shorted MIM capacitor with a wurtzite Al0.67Sc0.33N(0001) dielectric and Mo(110) electrodes, 8 cation planes thick, ordered alloy with zigzag chains of the rarer cation, bcc Mo strained to fit the film, abrupt single-domain model, with W in place of the metal of the electrode's first plane at its top interface, polarized toward the top interface, at the interface that the polarization points toward
functional: r2SCAN+rVV10
remark: not checked against measurements
areal density of Sc(film)–W(electrode) contacts: 16.9 per nm²
minimum distance between Sc in the film and W in the electrode: 2.79 Å
avg. contact length, film Sc to electrode W: 3.49 Å